Computed values

Compound	Space group	Case	Method	Remark	Ionisation energy [eV]
YbAl2Ge2(0001) slab	#164	slab thickness = 13.5 Å	MGGAC	4f levels left out	4.7